First-principles data

Q: What does DFT (LDA) give for Mg₂TiSn₃O₁₀ (Cm) (biaxially strained by +2.25% in the (001) plane)?
A: The lattice parameter along the a axis is 10.36 angstrom, the b lattice parameter is 3.953 angstrom, the unit-cell parameter c is 9.952 angstrom, the theoretical density is 4.994 g/cm3, the ⟨d_NN⟩ is 1.988 angstrom and the minimum distance from O to its nearest neighbors is 1.851 angstrom.